[GW (G₀W₀@PBE)] GeSi9 in Imm2: calculated band gap = 0.95 eV
[PET-MAD-S 1.6 (machine-learned potential)] TiZrSi2 in Pmn2_1: shear modulus (Hill average) = 90.73 GPa, Young's modulus (Hill average) = 221.4 GPa, Poisson's ratio (Hill average) = 0.220, longitudinal speed of sound in a polycrystal = 7.124 km/s, transverse speed of sound in a polycrystal = 4.267 km/s, elastic Debye temperature = 554.8 K
[DFT-HSE06] Mg5CdO6 in P-6m2, on the lattice of Mg5ZnO6: onset of strong absorption (10 per μm) = 6.152 eV, reflectance at 589 nm = 6.281 %, refractive index at 589 nm = 1.669, extinction coefficient at 589 nm = 0.000, refractive index at 193 nm = 1.833, extinction coefficient at 193 nm = 0.181
[r2SCAN+rVV10] GaAlS2F2 in Pm: volume = 19.0 Å³/atom
[PET-OMat-S (machine-learned potential)] AlNiMnW in F-43m (remark: without LO-TO splitting): highest zone-center phonon = 319 cm-1
[DFT-HSE06] YLaO3 in P3m1: calculated band gap = 5.48 eV
[GW (G₀W₀@r2SCAN)] LiVPtZn in F-43m, on the lattice of LiNbPtZn: calculated smallest direct gap = 0.835 eV
[DFT-HSE06] AuAgBaSiSe4 in C2: calculated band gap = 1.43 eV